Sc/P co-substituted anatase TiO2 with 1 Sc and 1 P on the Ti sublattice per 16 f.u., lowest-energy config. found, stress σ = 0 / PBEsol (remark: the same calculation in r2SCAN+rVV10 missed its lab check; these methods wrongly put other TiO2 phases below rutile) / total energy referenced to the rutile polymorph -59.8 meV per formula unit